First-principles data

orthorhombic Mg$_8$NiIn$_2$ (No. 71) by r²SCAN -> reflectivity at 450 nm 76 %, reflectivity at 550 nm 74 %, reflectivity at 633 nm 73 %, reflectivity at 650 nm 72 %
tetragonal ScRuIn$_5$ (No. 123) by r²SCAN -> Sc-3d N(E$_F$) per eV per Sc atom 0.61, Ru-4d N(E$_F$) per eV per Ru atom 0.87, In-5s N(E$_F$) per eV per In atom 0.042, In-5p N(E$_F$) per eV per In atom 0.23
triclinic Ta$_3$V(PO$_4$)$_6$ (No. 1) by r²SCAN+U -> m$_e$* along [10$\bar{1}$] 27 m₀
tetragonal La$_4$Y$_{15}$Sc (No. 123) by r²SCAN -> per-atom electron population of the occupied La(5d) states 2.6, centre of gravity of the occupied La 5d states with respect to the Fermi energy -1.07 eV, per-atom electron population of the occupied La(4f) states 0.1, centre of gravity of the occupied La 4f states with respect to the Fermi energy -0.62 eV, per-atom electron population of the occupied Y(4d) states 2.0, centre of gravity of the occupied Y 4d states with respect to the Fermi energy -0.95 eV
monoclinic Y$_3$Zn$_2$Al$_4$ (No. 12) by r²SCAN -> per-atom electron population of the occupied Y(4d) states 2.4, centre of gravity of the occupied Y 4d states with respect to the Fermi energy -1.92 eV, per-atom electron population of the occupied Zn(3d) states 9.9, centre of gravity of the occupied Zn 3d states with respect to the Fermi energy -7.40 eV, per-atom electron population of the occupied Al(3p) states 2.5, centre of gravity of the occupied Al 3p states with respect to the Fermi energy -2.42 eV
LaScAg2Sn2 (P3m1) by r²SCAN -> unscreened Drude plasma energy 1.81 eV, minimum unscreened ħω_p over polarizations 1.19 eV, lowest volume plasmon energy E$_p$ 12.29 eV, α$_s$ (opaque sample) 48 %, T$_{vis}$ of a 10 nm film 26 %, hyperbolic spectral bandwidth Δ(ħω) 0.00 eV
orthorhombic K$_2$CaInSb$_2$ (No. 72) by r²SCAN+rVV10 -> Ca-3d N(E$_F$) per eV per Ca atom 0.13, In-5s N(E$_F$) per eV per In atom 0.37, In-5p N(E$_F$) per eV per In atom 0.067, Sb-5s N(E$_F$) per eV per Sb atom 0.020, Sb-5p N(E$_F$) per eV per Sb atom 0.25
orthorhombic Mg$_{14}$AlSb (No. 38) by r²SCAN -> modulus of the antimony nuclear quadrupole coupling e²Qq/h 62.4 MHz, position of the highest-frequency peak in the antimony NQR spectrum 17.8 MHz
tetragonal HfRuGa$_5$ (No. 123) by r²SCAN -> mean imaginary dielectric constant ε₂ due to interband transitions at wavelengths of 800 to 2500 nm 27
orthorhombic Y(TeO$_3$)Cl (No. 62) by r²SCAN -> V$_{zz}$ at the Y nucleus -8.84 ×10²¹ V/m², asymmetry parameter of the electric field gradient at Y 0.37, V$_{zz}$ at the Te nucleus -46.6 ×10²¹ V/m², asymmetry parameter of the electric field gradient at Te 0.29, V$_{zz}$ at the Cl nucleus 4.33 ×10²¹ V/m², asymmetry parameter of the electric field gradient at Cl 0.13
tetragonal Ba$_3$Y$_2$O$_5$F$_2$ (No. 139) by r²SCAN shifted to the HSE06 gap -> static index of refraction (electronic only) 1.82, high-frequency dielectric constant ε$_∞$ 3.32, n(589 nm) 1.85, birefringence in the long-wavelength limit 0.015, Δn(589 nm) 0.016, Abbe number (ν$_d$) 41
cubic HfIrCuIn (No. 216) by r²SCAN -> interband ε$_2$ at 3 eV 19, interband ε$_2$ at 5 eV 17